Calculations on H-for-O substitution in the TiN(001)/a-Ta2O5/TiN(001) stack (excess O: 5.2 nm⁻²) (interface 1, 2.3 Å from the electrode's outermost plane, site bonded to 1 Ta and 1 Ti, 8.6×10¹³ /cm²) with HSE06 (remark: one site in one model; the defect moves or rebonds away from this site; includes a wider rearrangement of the stack; not checked against measurements) yield an E_f(EF,electrode) relative to molecular H2 and molecular O2 of 3.74 eV. With r2SCAN, we obtain for substitutional La at the Hf site in amorphous HfO2 between two Ru(0001) electrodes (within the amorphous HfO2 layer, d = 5.4 Å from the electrode's outermost plane, interface 1, 8 O neighbours, 10.5×10¹³ cm^-2) (remark: one site in one model; includes a wider rearrangement of the stack; not checked against measurements) an E^f(EF = EF,electrode) with μ_La from dhcp La and μ_Hf from hcp Hf of 1.43 eV. Calculations on Cl_N in the TiN(001)/a-HfO2/TiN(001) stack (in the interfacial atomic layer of the electrode at interface 1, 5 Ti nearest neighbours, areal density 8.6×10¹³ cm⁻²) with r2SCAN (remark: one site in one model; not checked against measurements) yield an E_f(EF,electrode) relative to molecular Cl2 and molecular N2 of 1.73 eV. Calculations on Ti_Zr in TiN(111)/o-Hf0.5Zr0.5O2/TiN(111) (O excess of 5.6 nm⁻²) (3.0 Å from the outer electrode plane, interface 2, nearest neighbours 6 O, 6.3×10¹³ per cm²) with PBEsol (remark: one site in one model; not checked against measurements) yield a formation energy at the electrode Fermi level, referenced to hcp Ti and hcp Zr of 1.20 eV. With HSE06, we obtain for F substituting for O in a Ti3AlC(001)/monoclinic HfO2(001)/Ti3AlC(001) stack (N = 7.5×10¹³ cm⁻², m-HfO2 site coordinated to 3 Hf, 5.4 Å from the electrode's outermost plane at interface 1) (remark: one site in one model; run without spin; not checked against measurements) an E_f(EF,electrode) relative to molecular F2 and molecular O2 of 0.94 eV. With r2SCAN, we obtain for substitutional C_N in an a-HfO2/a-SiO2 stack between TiN(001) electrodes with an O excess of 1.7 nm⁻² (in the electrode's outer plane at interface 1 (with the amorphous HfO2), at a site bonded to 5 Ti, 8.6×10¹³ per cm²) (remark: one site in one model; not checked against measurements) a formation energy at the electrode Fermi level, referenced to graphite and molecular N2 of 2.23 eV.